First-principles data

[HSE06] aluminum nitride (AlN), vanadium at the Al position, charge +1, spin 1/2, about Cs symmetry, nucleus: Al with 4 N at 1.87 to 1.93 Å, 3.07 Å from the atom with the most spin, mean of 2 alike (remark: sensitive to the k-mesh): quadrupole coupling eQVzz/h of ²⁷Al = 5.95 MHz, field-gradient asymmetry η = 0.22, net spin on the atom (in its Voronoi cell) = 0.004 electrons, net s spin on the atom (in its PAW sphere) = 0.002 electrons, net p spin on the atom (in its PAW sphere) = 0.002 electrons